DFT results

Crystal	Symmetry	Functional	Result
Th2Rh6B	Fm-3m	r²SCAN	optical dielectric constant (real part, 633 nm) 6.1; ε″(633 nm) 17
Cu3 In2 O16 P4	P2_1/c	r²SCAN	m_e* 14.00 m_e
Ag1 Al2 Te4	P-42m	r2SCAN+rVV10	11 component of the elastic stiffness tensor in Voigt notation 49.6 GPa; 12 component of the elastic stiffness tensor in Voigt notation 37.5 GPa; 13 component of the elastic stiffness tensor in Voigt notation 23.2 GPa; 33 component of the elastic stiffness tensor in Voigt notation 49.1 GPa; 44 component of the elastic stiffness tensor in Voigt notation 15.2 GPa; 66 component of the elastic stiffness tensor in Voigt notation 12.2 GPa
Ba4 I2 S1 Se1	P2/m	r2SCAN+rVV10	11 component of the elastic stiffness tensor in Voigt notation 57.9 GPa; 12 component of the elastic stiffness tensor in Voigt notation 17.6 GPa; 13 component of the elastic stiffness tensor in Voigt notation 28.1 GPa; 22 component of the elastic stiffness tensor in Voigt notation 58.4 GPa; 23 component of the elastic stiffness tensor in Voigt notation 28.2 GPa; 33 component of the elastic stiffness tensor in Voigt notation 44.8 GPa
K5CrO4F2	Amm2	r2SCAN+U shifted to the HSE06 gap	calculated onset–gap separation (E_onset − E_gap) 1.51 eV; direct absorption edge (α = 10 μm⁻¹) 4.97 eV; α_direct at λ = 589 nm 0.00 per μm; ideal solar cell efficiency for a 0.5 μm thick absorber with direct absorption only 0.1 %
C9H9ClN2O2	P-1	r2SCAN+rVV10	nitrogen 2p occupation number per atom 3.2; occupied N 2p band center relative to the valence band maximum -4.33 eV; chlorine 3p occupation number per atom 5.0; occupied Cl 3p band center relative to the valence band maximum -3.58 eV
C15H11FO	P-1	r2SCAN+rVV10	shortest C–H bond length 1.08 Å; shortest C–O bond length 1.23 Å; minimum C–C interatomic distance 1.35 Å; shortest C–F bond length 1.35 Å
Bi3O2(PO4)2	P-1	r²SCAN	oxygen 2p occupation number per atom 5.0; occupied O 2p band center relative to the valence band maximum -2.79 eV
Ti9Co2Ru18B8	P4/mbm	r²SCAN	boron 2p occupation number per atom 2.5; centre of gravity of the occupied B 2p states with respect to the Fermi energy -4.33 eV
GaSb	R-3m	r2SCAN + SOC	spin splitting of the valence band 0.00 meV; spin-splitting coefficient α_VB 0.00 eV Å; energy separation of the spin-split conduction bands 0.00 meV; spin-splitting coefficient α for conduction electrons 0.00 eV Å
W3TeO12	P1	r²SCAN	energy above the ground-state hull 15 meV/atom; cohesive energy E_c 5.72 eV per atom; mass per unit volume 7.16 g/cc; DFT+SOC formation energy -1.937 eV per atom
Fe1 O6 Os1 Tl1	P312	r2SCAN+U	average interband dielectric loss factor ε″ over the 800–2500 nm band 7.0
I5 P1 Sr4	C2/m	HSE06	calculated minimum direct band gap 2.79 eV; calculated band gap with SOC 2.74 eV; calculated smallest direct gap including spin–orbit coupling (SOC) 2.77 eV
Gd2 O1 Sc2 Tl2	I4/mmm	r²SCAN	mean Bader effective charge Q_B of Gd 1.51 e; mean Bader effective charge Q_B of Sc 1.51 e; mean Bader effective charge Q_B of Tl -2.25 e; mean Bader effective charge Q_B of O -1.53 e
Al4 Ba1 Co1 Si2	P4/mmm	r²SCAN	orbital-resolved DOS at E_F for Ba 5d (eV⁻¹ per Ba atom) 0.18; orbital-resolved DOS at E_F for Co 3d (eV⁻¹ per Co atom) 0.34; orbital-resolved DOS at E_F for Al 3p (eV⁻¹ per Al atom) 0.26; orbital-resolved DOS at E_F for Si 3p (eV⁻¹ per Si atom) 0.22
LaPd2SnP	P4/nmm	r²SCAN	average volume of lanthanum atoms by Bader partitioning 21.4 Å³; average volume of palladium atoms by Bader partitioning 19.4 Å³; average volume of tin atoms by Bader partitioning 21.8 Å³; average volume of phosphorus atoms by Bader partitioning 18.1 Å³
La4Cu3O4Se4	I-42m	r²SCAN	mean Bader effective charge Q_B of La 2.04 e; mean Bader effective charge Q_B of Cu 0.39 e; mean Bader effective charge Q_B of O -1.34 e; mean Bader effective charge Q_B of Se -0.99 e
Ga1 Ge1 N2 Sc4	P-6m2	r²SCAN	orbital-resolved DOS at E_F for Sc 3d (eV⁻¹ per Sc atom) 0.65; orbital-resolved DOS at E_F for Ga 4s (eV⁻¹ per Ga atom) 0.031; orbital-resolved DOS at E_F for Ga 4p (eV⁻¹ per Ga atom) 0.34; orbital-resolved DOS at E_F for Ge 4s (eV⁻¹ per Ge atom) 0.012; orbital-resolved DOS at E_F for Ge 4p (eV⁻¹ per Ge atom) 0.19; orbital-resolved DOS at E_F for N 2p (eV⁻¹ per N atom) 0.022
Ba3U2PuS9	C2/m	r2SCAN+rVV10	magnitude of the U spin magnetic moment with spin-orbit coupling 1.44 Bohr magnetons; magnitude of the Pu spin magnetic moment with spin-orbit coupling 4.26 Bohr magnetons; total spin magnetic moment with spin-orbit coupling 7.57 μB per formula unit
NbV2Mo6	P-1	r²SCAN	average volume of niobium atoms by Bader partitioning 15.3 Å³; average volume of vanadium atoms by Bader partitioning 11.8 Å³; average volume of molybdenum atoms by Bader partitioning 16.5 Å³
Ca1 La2 Mg9	R-3m	r²SCAN	electric field gradient (EFG) V_zz at calcium nuclei 0.32 ×10²¹ V/m²; EFG asymmetry (Ca) 0.00; absolute value of eQV_zz/h at the calcium nucleus 0.313 MHz; highest ν_NQR(Ca) 0.067 MHz; electric field gradient (EFG) V_zz at lanthanum nuclei -5.62 ×10²¹ V/m²; EFG asymmetry (La) 0.00
Sc4MgRuGa2	R-3m	r²SCAN	bare intraband plasma frequency ħω_p 3.27 eV; lowest plasmon excitation energy 13.54 eV; solar absorptance of an opaque sample 46 %; visible light transmittance of a 10 nm film 21 %; spectral width of the hyperbolic regime 0.00 eV; average interband dielectric loss factor ε″ over the 800–2500 nm band 29
Nb1 Ru2 Sn1	I4/mmm	r²SCAN	mean Bader effective charge Q_B of Ru -0.84 e; mean Bader effective charge Q_B of Nb 1.29 e; mean Bader effective charge Q_B of Sn 0.38 e
As2 Co1 Mg2 Ni1	Ibam	r²SCAN	absolute value of eQV_zz/h at the cobalt nucleus 27.3 MHz; highest ν_NQR(Co) 5.63 MHz; electric field gradient (EFG) V_zz at nickel nuclei -1.45 ×10²¹ V/m²; EFG asymmetry (Ni) 0.67; absolute value of eQV_zz/h at the nickel nucleus 5.69 MHz; highest ν_NQR(Ni) 3.05 MHz